Calculated properties

1. (010)-oriented orthorhombic CdZn₄S₃Te₂ surface (#44), 8.1-Å-thick slab: r2SCAN+D3(BJ)-ATM computed bandgap 1.38 eV